| formula | space group | system | theory | result |
|---|---|---|---|---|
| Mg2Cd5S7 | R3m | - | HSE06 | lattice constant a 4.119 Å; unit-cell parameter c 70.55 Å; ρ 4.013 g/cm³; mean nearest-neighbor separation 2.505 Å |
| Cd3HgS3Se | Pm | - | HSE06 | lattice constant a 6.870 Å; unit-cell parameter b 4.218 Å; unit-cell parameter c 7.305 Å; ρ 5.594 g/cm³; mean nearest-neighbor separation 2.565 Å; interaxial angle β in the conventional cell 90.02 deg |
| trigonal Na2ThSb2 | P-3m1 | - | r²SCAN | lattice constant a 4.777 Å; unit-cell parameter c 8.032 Å; ρ 5.456 g/cm³; mean nearest-neighbor separation 3.106 Å |
| TlAt | Fm-3m | - | r²SCAN | lattice constant a 7.161 Å; ρ 7.494 g/cm³; mean nearest-neighbor separation 3.581 Å |
| trigonal AlBNP | P3m1 | -0.75% biaxial strain parallel to (0001) | r²SCAN | lattice constant a 3.134 Å; unit-cell parameter c 5.316 Å; ρ 3.040 g/cm³; mean nearest-neighbor separation 1.767 Å; shortest P nearest-neighbour distance 1.961 Å; distance from phosphorus to the furthest atom in its first coordination sphere 1.961 Å |
| Ni5SiAs | P4/mmm | +1% uniaxial strain along [001] | r²SCAN | lattice constant a 3.567 Å; unit-cell parameter c 6.373 Å; ρ 8.118 g/cm³; mean nearest-neighbor separation 2.374 Å; shortest Ni nearest-neighbour distance 2.349 Å; distance from nickel to the furthest atom in its first coordination sphere 2.523 Å |
| hexagonal TiCoGe | P-6m2 | - | r²SCAN | lattice constant a 4.027 Å; unit-cell parameter c 2.907 Å; ρ 7.299 g/cm³; mean nearest-neighbor separation 2.464 Å; average distance d_avg from Co to the 3 nearest atoms 2.325 Å |
| Au2InSnBiSb | P-4m2 | - | r²SCAN | lattice constant a 4.811 Å; unit-cell parameter c 6.777 Å; ρ 10.14 g/cm³; mean nearest-neighbor separation 2.914 Å; average distance d_avg from Sn to the 4 nearest atoms 2.850 Å; average distance d_avg from Bi to the 4 nearest atoms 3.041 Å |